Computed values

Sn2Pd2La (P4/nmm) by r2SCAN meta-GGA → mass density 8.60 g/cm^3, E_coh per atom 4.59 eV/atom, total density of states (TDOS) at EF 0.53 per eV per atom
Bi3TlO4Cl2 (P4/mmm) by r2SCAN+rVV10 → mass density 8.17 g/cm^3, signed distance to the hull of all other phases (positive above) 21 meV atom⁻¹, E_coh per atom 3.76 eV/atom
PbPdO2 (Imma) by r2SCAN meta-GGA → mass density 9.43 g/cm^3, signed distance to the hull of all other phases (positive above) -15 meV atom⁻¹, E_coh per atom 4.08 eV/atom, total density of states (TDOS) at EF 0.01 per eV per atom
HfOS (P213) by DFT (PBE) → mass density 8.06 g/cm^3, signed distance to the hull of all other phases (positive above) 6 meV atom⁻¹, E_coh per atom 6.71 eV/atom
Cr2OsO6 (P42/mnm) by r2SCAN+U → mass density 7.10 g/cm^3, total density of states (TDOS) at EF 0.275 per eV per atom
Fe2Cs3O3F3 (Cm) by r2SCAN+U → mass density 3.95 g/cm^3, signed distance to the hull of all other phases (positive above) 89 meV atom⁻¹
CrFeMn2O6 (R3) by r2SCAN meta-GGA → mass density 5.35 g/cm^3, E_coh per atom 5.20 eV/atom
WO2F2 (P212121) by r2SCAN+rVV10 → mass density 5.84 g/cm^3, signed distance to the hull of all other phases (positive above) 102 meV atom⁻¹, E_coh per atom 5.71 eV/atom
spinel Fe2CoO4 (Fd-3m) by r2SCAN meta-GGA → mass density 5.29 g/cm^3, signed distance to the hull of all other phases (positive above) 30 meV atom⁻¹, E_coh per atom 5.15 eV/atom, total density of states (TDOS) at EF 0.27 per eV per atom [experimental value: density 5.236 g/cm³ (cubic spinel, ceramic, 298 K, X-ray density)]
Zn3GdP3 (P63/mmc) by r2SCAN+rVV10 → mass density 5.50 g/cm^3, signed distance to the hull of all other phases (positive above) -29 meV atom⁻¹, E_coh per atom 3.58 eV/atom
Be2NaF5 (P321) by r2SCAN+rVV10 → mass density 2.72 g/cm^3, E_coh per atom 5.03 eV/atom
Ag2SrSiS4 (I-42m) by r2SCAN meta-GGA → mass density 4.35 g/cm^3, signed distance to the hull of all other phases (positive above) -13 meV atom⁻¹, E_coh per atom 4.02 eV/atom [experimental value: density 4.379 g/cm³ (tetragonal, X-ray density)]
Nb3Co3Be2P (P-62m) by r2SCAN meta-GGA → mass density 7.66 g/cm^3, signed distance to the hull of all other phases (positive above) 19 meV atom⁻¹, E_coh per atom 5.34 eV/atom, total density of states (TDOS) at EF 0.64 per eV per atom
AlScGdLi (F-43m) by r2SCAN meta-GGA → mass density 4.36 g/cm^3, E_coh per atom 3.52 eV/atom, total density of states (TDOS) at EF 0.735 per eV per atom
Zr2Cu (I4/mcm), no spin by r2SCAN meta-GGA → mass density 7.17 g/cm^3, E_coh per atom 5.20 eV/atom, total density of states (TDOS) at EF 1.30 per eV per atom
PrCo6B3 (R32) by DFT (PBE) → mass density 7.95 g/cm^3, signed distance to the hull of all other phases (positive above) 225 meV atom⁻¹, total density of states (TDOS) at EF 0.83 per eV per atom
Co4FeY (P6/mmm) by r2SCAN meta-GGA → mass density 7.52 g/cm^3, signed distance to the hull of all other phases (positive above) 48 meV atom⁻¹, E_coh per atom 4.73 eV/atom, total density of states (TDOS) at EF 0.96 per eV per atom
Mn6CuAsTe5 (Amm2) by r2SCAN meta-GGA → mass density 6.27 g/cm^3, E_coh per atom 3.30 eV/atom
Fe2SrO4 (Cmc21) by r2SCAN meta-GGA → mass density 4.45 g/cm^3, signed distance to the hull of all other phases (positive above) -26 meV atom⁻¹, E_coh per atom 5.38 eV/atom
CaSrSi2N4 (P21) by r2SCAN meta-GGA → mass density 3.97 g/cm^3, E_coh per atom 5.41 eV/atom
TiK2Te3 (Cmc21) by DFT (PBE) → mass density 3.64 g/cm^3, E_coh per atom 3.28 eV/atom
BiPtSb (P213) by r2SCAN meta-GGA → mass density 11.94 g/cm^3, signed distance to the hull of all other phases (positive above) 12 meV atom⁻¹, E_coh per atom 3.89 eV/atom, total density of states (TDOS) at EF 0.18 per eV per atom
CsSbAsF7 (P21) by r2SCAN+D3 → mass density 4.06 g/cm^3, signed distance to the hull of all other phases (positive above) 28 meV atom⁻¹
TaI3Br (C2/m) by r2SCAN+rVV10 → mass density 6.15 g/cm^3, signed distance to the hull of all other phases (positive above) 43 meV atom⁻¹, E_coh per atom 3.46 eV/atom
W2Ti3O11Cl2 (P-1) by r2SCAN+rVV10 → mass density 4.89 g/cm^3, signed distance to the hull of all other phases (positive above) 38 meV atom⁻¹, E_coh per atom 6.31 eV/atom
Ag3SbS3 (Cc) by r2SCAN+rVV10 → mass density 5.81 g/cm^3, E_coh per atom 3.22 eV/atom [experimental value: Ag3SbS3 (pyrargyrite, R3c): density 5.8 g/cm³]
Te2S7 (C2) by r2SCAN+rVV10 → mass density 3.30 g/cm^3, signed distance to the hull of all other phases (positive above) 38 meV atom⁻¹, E_coh per atom 2.91 eV/atom
C15 Rh2Y by r2SCAN meta-GGA → mass density 9.28 g/cm^3, E_coh per atom 5.77 eV/atom, total density of states (TDOS) at EF 0.48 per eV per atom
PdBrCl (P21/m) by r2SCAN+rVV10 → mass density 4.96 g/cm^3, signed distance to the hull of all other phases (positive above) 41 meV atom⁻¹, E_coh per atom 2.93 eV/atom
UHf4N5 (I4/m) by r2SCAN meta-GGA → mass density 13.94 g/cm^3, signed distance to the hull of all other phases (positive above) 80 meV atom⁻¹, E_coh per atom 7.27 eV/atom, total density of states (TDOS) at EF 0.37 per eV per atom
hexagonal K3Sb by r2SCAN+rVV10 → mass density 2.36 g/cm^3, signed distance to the hull of all other phases (positive above) -67 meV atom⁻¹, E_coh per atom 1.94 eV/atom [experimental value: density 2.35 g/cm³ (hexagonal, calculated density)]
NaCdVO4 (Cmcm) by r2SCAN meta-GGA → mass density 4.44 g/cm^3, signed distance to the hull of all other phases (positive above) -47 meV atom⁻¹, E_coh per atom 4.80 eV/atom